Computed values

We ran B2GP-PLYP-D3(BJ)//ωB97X-D3(BJ) on the gas-phase dissociation ZnCl(NMe2) → Zn(NMe2) + Cl (remark: not checked against measurements) and found that its bond dissociation energy (BDE) at 0 K is 4.53 eV.

When the etch step (*Si)2(*SiCl)GeCl + Cl2(g) → (*Si)2GeCl2 + *SiCl2 (Cl2 breaking the Ge-Si dimer bond; Ge in place of the reacting Si atom) on Cl-terminated Si(100)-(2×1), one Cl per dimer atom (1.18 nm^2 surface supercell) is calculated with rev-vdW-DF2//r²SCAN+rVV10 (remark: r2SCAN+rVV10 missed its lab check on barriers; a lower path may exist; its electronic state is in doubt), the barrier height measured from the adsorbed state is 1.14 eV, the transition state energy with respect to the separated reactants is 0.98 eV, the energy barrier for the back reaction is 2.19 eV and the overall energy barrier (largest energy rise from any state to any later state) is 1.14 eV.

When intact adsorbed AlHMe2 on silanol-terminated SiO2 (α-cristobalite, (101) face) with 4.9 single ≡Si–OH sites per nm² (surface coverage 0.61 nm⁻²) is calculated with r²SCAN on r²SCAN+rVV10 geometries, the adsorption-induced vacuum level shift ΔE_vac (relative to the surface without adsorbate) is 0.14 eV.

When the band of the O-H stretch of OH bonded to two Hf (one mode per cell) at the reacting site before the step O-H* + O-HfCl3* → (O)2HfCl2* + HCl (earlier: HfCl4 binds at O-H and loses Cl as HCl) on HfO2(-111) (monoclinic, hydroxylated, terminal OH 2.3/nm², bridging OH 2.3/nm²) (supercell cross-section 1.3 nm²) is calculated with r²SCAN+rVV10 (remark: such values missed their lab check in r2SCAN+rVV10), the harm. freq. is 3787 cm⁻¹, the anharmonic wavenumber ν̃_anh (Morse approximation) is 3598 cm⁻¹ and the harmonic wavenumber after deuteration (H → D) is 2756 cm⁻¹.

We ran a mean-field microkinetic model on r²SCAN+rVV10//rev-vdW-DF2 (worse than guessing on published processes) on thermal ALD of Cu on Cu(111) from Cu(dmap)2, then NH3, then H2 (doses: 10 Pa for 2 s then 100 Pa for 10 s then 100 Pa for 10 s, with 5 s purges, dmap: 1-dimethylamino-2-propoxide) (remark: this model missed its lab check; the precursor already loosens a ligand as it lands; the model has no sink for the precursor's carbon, so any that stays limits growth; unlimited, CVD-like growth from an endless supply of gas) and found that its net growth per cycle (GPC) of Cu at 100 °C is 330 atoms/nm² and its net growth per cycle (GPC) of Cu at 200 °C is 5500 atoms/nm².

We ran optB88-vdW//r²SCAN+rVV10 on bis(ethylcyclopentadienyl)ruthenium adsorbed on a full inhibitor layer of butanoic acid (bound by nPrCOOH → C4H7O2* + ½ H2; 6.3 per nm²), less one molecule per cell, on bare Ru(0001) (1.57 nm² cell) (remark: not checked against measurements) and found that its ΔE_ads for the molecularly adsorbed state (negative = stable) is -0.69 eV.

We ran transition-state theory on optB88-vdW//r²SCAN+rVV10 on the reaction RuCp2 → C10H9Ru* + H* (by C-H scission, with the H going to the surface's N; RuCp2 = bis(cyclopentadienyl)ruthenium) at a full inhibitor layer of trimethoxy(propyl)silane (bound by Si(nPr)(OMe)3 → SiC5H13O2* + CH3O*; 1.7 per nm²), less one molecule per cell, on bare TiN(100) (1.78 nm² cell, gas at 10 Pa) (remark: not checked against measurements; the product can fall back, so it assumes a further step that takes 1 s; with estimated vibrations) and found that its log10(net TOF / s⁻¹) at 150 °C, without competing reactions is -10.0, its log10(net TOF / s⁻¹) at 250 °C, without competing reactions is -10.4 and its log10(net TOF / s⁻¹) at 350 °C, without competing reactions is -10.6.

We ran LAK on r²SCAN geometries on an In atom (neighbours O at 2.04, 2.05, 2.23, 2.28, 2.40 and 2.48 Å; nearest metal Ga at 3.27 Å; 5.2 Å from the defect) at an O vacancy (charge +1; the missing O was bonded to 1 In and 2 Ga; nearest metals In at 2.0 Å, Ga at 2.0 Å, Ga at 3.1 Å, Ga at 3.1 Å and Ga at 3.5 Å) in amorphous In-Ga-O with In:Ga = 1:5 (remark: not checked against measurements; a learned potential made the glass; the isotropic part lacks core polarization; this form is never the stable one in HSE06) and found that its ¹¹⁵In isotropic hyperfine coupling constant is 63.0 MHz, its ¹¹⁵In hyperfine coupling tensor principal component (smallest in magnitude) is 60.9 MHz, its intermediate-magnitude principal value of the ¹¹⁵In hyperfine tensor is 61.2 MHz and its largest-magnitude principal value of the ¹¹⁵In hyperfine tensor is 66.9 MHz.

We ran harmonic transition-state theory on r²SCAN+rVV10//rev-vdW-DF2 on the reaction TiCl4* + H* → TiCl3* + HCl* on Si/Ti-terminated C54-TiSi2(131) (axes a < b < c) (remark: the same calculation in rev-vdW-DF2 missed its lab check on barriers; only an estimate, as no saddle converged; a reactant or product has no intact minimum) and found that its log10 of the forward rate constant in site⁻¹ s⁻¹ at 200 °C and unit coverages is 0.9, its log10 of the forward rate constant in site⁻¹ s⁻¹ at 300 °C and unit coverages is 3.1 and its log10 of the forward rate constant in site⁻¹ s⁻¹ at 400 °C and unit coverages is 4.7.

When slip by [001] on (110) in NiAl (Pm-3m) (under 2% tensile biaxial strain in the plane) is calculated with RPBE on r²SCAN geometries (remark: not checked against measurements), the unstable SFE with out-of-plane relaxation only is 1175 mJ/m².

We ran RPBE//rev-vdW-DF2 on the reaction Mo(OH)Cl3* + H* → MoCl3* + H2O* on the Mo(110) surface (remark: only an estimate, as no saddle converged; further bonds break past the saddle) and found that its ΔE‡ from the separately adsorbed reactants is 1.92 eV.

We ran r²SCAN+rVV10//rev-vdW-DF2 on SiCl2I2(ads) → SiCl2I(ads) + I(ads) on Si-terminated RhSi(011) (MnP type, axes b < a < c) (remark: the same calculation in rev-vdW-DF2 missed its lab check) and found that its transition-state energy relative to the adsorbed reactant is 0.23 eV and its E_TS − E(gas-phase reactant) is -0.66 eV.